Compound & Space group & System & Theory & Result \\
\hline
rhombohedral LiNbO$_{3}$ & R3c & Na atom occupying a Nb lattice site (Na$_{Nb}$) & HSE & d$_{NN}$(Na–O) at q = +2 2.13 Å; Na displacement from the ideal lattice site, charge state +2 0.62 Å \\
Dy2O3 & Ia-3 & Na on Dy's site, on the 8a site with 6 O neighbours at a mean 2.28 Å & DD-RSH-CAM & d$_{NN}$(Na–O) at q = -2 2.42 Å; Na displacement from the ideal lattice site, charge state -2 0.02 Å \\